Simulation summary

According to transition-state theory on RPBE//r²SCAN+rVV10, the etch step (*O)3Si(OH) + HF(g) + H2O(g) → (*O)3SiF + H2O(g) + H2O(g) (HF replacing OH, with H2O as the proton's relay) on amorphous SiO2 with a surface concentration of 1.4 free –OH sites/nm² (reaction site: Si, initial bonds to O: 1.62, 1.63, 1.65 and 1.66 Å, bond broken: 1.62 Å, cell area: 1.45 nm²) (remark: r2SCAN+rVV10 missed its lab check on barriers; one patch of a glass that a learned potential made; one site of one small amorphous model; the surface is metastable, as it has a lower form) has a log10 of the rate constant in s⁻¹ for reaction from the adsorbed state at 25 °C of -2.3, a log10 of the rate constant in s⁻¹ for reaction from the adsorbed state at 250 °C of 3.5 and a log10 of the rate constant in s⁻¹ for reaction from the adsorbed state at 600 °C of 6.5.